Calculated properties

Ac2Hf3O9 [Imm2] was studied in DFT-r2SCAN, where its density equals 9.06 g/cm³ and its cohesive energy per atom equals 7.44 eV/atom.
Within DFT-r2SCAN, Rb6TlPb8 [R-3] is found to have a heat of formation of -0.27 eV/atom.
Within r²SCAN+rVV10, KNaBe2F6 [P-1] is found to have a heat of formation of -3.36 eV/atom.
PdH [Fm-3m] was studied in r²SCAN+rVV10, where its heat of formation equals -0.08 eV/atom.
Ca5Sb3H [I4/mcm] was studied in DFT-HSE06, where its heat of formation equals -1.08 eV/atom.
Within DFT-r2SCAN, ScTiB2C [R3m] is found to have an average volume per atom of 10.1 Å³/atom.
Within r²SCAN+rVV10, Li2TeCl6 [P-31m] is found to have a theoretical VBM–CBM gap of 2.91 eV.
Sr2Mn2OSe2F2 [I4/mmm] was studied in DFT-r2SCAN, where its heat of formation equals -2.58 eV/atom.